DFT results

rutile GeO2 (P42/mnm), +1.5% biaxial strain in the (001) plane, other dimensions held by PBE+D3(BJ) → energy relative to the unstrained structure 5.268 meV atom⁻¹, average in-plane stress (tensile positive) 5.515 GPa
ZnGeN2 (R-3m), biaxial ε_∥ = -1.2%, (0001) plane by DFT (PBE) → energy relative to the unstrained structure 4.132 meV atom⁻¹, average in-plane stress (tensile positive) -5.978 GPa
ScAlN2 (P4/nmm), biaxial ε_∥ = +2.4%, (001) plane by r2SCAN meta-GGA → energy relative to the unstrained structure 13.35 meV atom⁻¹, average in-plane stress (tensile positive) 8.656 GPa
TiAl3-type NbGa3, biaxial ε_∥ = +0.75%, (001) plane by PET-OMat-S (machine-learned potential) → energy relative to the unstrained structure 1.833 meV atom⁻¹, average in-plane stress (tensile positive) 2.409 GPa
cubic Rb2Se, +1.5% equibiaxial strain in (001), other strain components zero by SevenNet-0 (machine-learned potential) → energy relative to the unstrained structure 2.020 meV atom⁻¹, average in-plane stress (tensile positive) 0.467 GPa
zinc-blende AlP (F-43m), -1% biaxial strain in the (001) plane by GFN1-xTB (tight binding) → energy relative to the unstrained structure 1.368 meV atom⁻¹, average in-plane stress (tensile positive) -1.050 GPa
alpha-Ti, +3% equibiaxial strain in (0001), other strain components zero by PET-OMat-S (machine-learned potential) → energy relative to the unstrained structure 23.87 meV atom⁻¹, average in-plane stress (tensile positive) 6.455 GPa
CdO (Fm-3m), +1.5% biaxial strain in the (111) plane, other dimensions held by DFT (PBEsol) → energy relative to the unstrained structure 5.643 meV atom⁻¹, average in-plane stress (tensile positive) 4.495 GPa